Computed values

- Al4Si13C15PN3 (P3, #143): r2SCAN magnetization M 0.00 μB per atom
- Rb4Ba4TiNb2WO15(O2) (P1, #1): r2SCAN magnetization M 0.00 μB per atom